DFT results

When Hf3Te2 (space group I4/mmm, tetragonal) (ε_biax = +1.5% in the (001) plane) is calculated with r2SCAN-L, the density of states within about 0.2 eV of the Fermi level is 0.509 states/eV per atom. We ran DFT (PBEsol) on epsilon1-Cu3Ge (space group Pmmn) (+3% biaxial strain in the (010) plane) and found that its density of states within about 0.2 eV of the Fermi level is 0.281 states/eV per atom and its mean in-plane stress, positive in tension is 5.748 GPa.